DFT results

CdHg3Se3Te (Amm2, #38) (at the lattice parameters of MgHg3Se3Te) was studied in r2SCAN, where its mean distance to the nearest neighbour equals 2.678 Å and its mean distance from the Cd site to its 4 nearest neighbours equals 2.678 Å.

Ag2HgPbS2Te2 (C2) (+2% uniaxial strain along [010], other dimensions held) was studied in r2SCAN, where its mean distance to the nearest neighbour equals 2.623 Å, its shortest distance from Pb to its first shell of neighbours equals 2.601 Å and its longest distance from Pb to its first shell of neighbours equals 2.914 Å.

CsMnO4Rb2 (I-4, #82) (at the lattice parameters of CsRb2ReO4) was studied in HSE06, where its mean distance to the nearest neighbour equals 2.163 Å and its mean distance from the Mn site to its 4 nearest neighbours equals 1.688 Å.

Within r2SCAN, BaTa2As2O11 (R-3m) (+4.5% shear strain between [1-100] and [11-20]) is found to have a mean distance to the nearest neighbour of 1.824 Å, a shortest distance from As to its first shell of neighbours of 1.661 Å and a longest distance from As to its first shell of neighbours of 1.702 Å.

Within PBEsol, CoRu2Sb (Fm-3m, #225) (under biaxial strain of +3% in the (111) plane, other dimensions fixed) is found to have a mean distance to the nearest neighbour of 2.636 Å, a shortest distance from Ru to its first shell of neighbours of 2.631 Å and a longest distance from Ru to its first shell of neighbours of 2.715 Å.

CH4N2Se (P-421m, #113) (under biaxial strain of +3% in the (001) plane, other dimensions fixed) was studied in HSE06+D3, where its mean distance to the nearest neighbour equals 1.159 Å, its shortest distance from Se to its first shell of neighbours equals 1.861 Å and its longest distance from Se to its first shell of neighbours equals 1.861 Å.

Within r2SCAN, Ti8W (I4/mmm, #139) (at the lattice parameters of WMo8) is found to have a mean distance to the nearest neighbour of 2.678 Å and a mean distance from the Ti site to its 8 nearest neighbours of 2.741 Å.

NbRuO4 (Cmmm) (on the lattice of NbGeO4) was studied in r2SCAN, where its mean distance to the nearest neighbour equals 1.958 Å and its mean distance from the Ru site to its 6 nearest neighbours equals 1.977 Å.

Within r2SCAN, Sr2PtAuGa12 (I4/mmm) (on the lattice of Sr2PtAuAl12) is found to have a mean distance to the nearest neighbour of 2.685 Å and a mean distance from the Ga site to its first shell of neighbours of 2.814 Å.

Within r2SCAN+D3(BJ), HfSTe7Zr3 (P3m1, #156) (under biaxial strain of +1.6% in the (0001) plane, other dimensions fixed) is found to have a mean distance to the nearest neighbour of 2.853 Å, a shortest distance from Hf to its first shell of neighbours of 2.885 Å and a longest distance from Hf to its first shell of neighbours of 2.886 Å.

Bi2Sb2SeTe5 (Cm) (+4.5% shear strain between [100] and [010]) was studied in r2SCAN+D3(BJ), where its mean distance to the nearest neighbour equals 3.001 Å, its shortest distance from Te to its first shell of neighbours equals 2.964 Å and its longest distance from Te to its first shell of neighbours equals 3.246 Å.

Within r2SCAN, Hf3Rh4Ni (P4/mmm) (on the lattice of Ti3Rh4Ni) is found to have a mean distance to the nearest neighbour of 2.637 Å and a mean distance from the Hf site to its 14 nearest neighbours of 2.814 Å.